LiAg3O2 (space group Ibam); PBEsol (remark: doubtful: it includes the strain energy of another functional's geometry); energy of formation -0.59 eV/atom
CdSr3Ba2O6 (space group #25); PBE+D3; energy of formation -2.65 eV/atom
Ru3Rh (space group Imm2); PET-OMat-S (machine-learned potential); energy of formation 0.01 eV/atom
Mg6SiSnGe (space group #44); PBE; energy of formation -0.19 eV/atom